Compound  System  Functional  Remark  Activation energy (E$_{a}$) relative to the adsorbed reactant state [eV]
reaction Ru(cymene)(chd)* → Ru(chd)* + cymene* on Ru(0001) precovered with 5.7 NH per nm²  1.59 nm² cell, chd: 1,3-cyclohexadiene, cymene: p-cymene  r2SCAN+rVV10//rev-vdW-DF2  the same calculation in rev-vdW-DF2 missed its lab check on clean surfaces' barriers; the path may rise further; only an estimate, as no saddle converged  1.03
the reaction Ir(MeCp)(chd)* → Ir(cyclo[CH2CHCHCHCHCH])(MeCp)* + H* on Ir(211) precovered with 5.5 H per nm²  1.82 nm² cell, chd: 1,3-cyclohexadiene  rev-vdW-DF2  this method missed its lab check on clean surfaces' barriers; an adsorbate's ring lies on the surface, and has nearly left its metal  0.50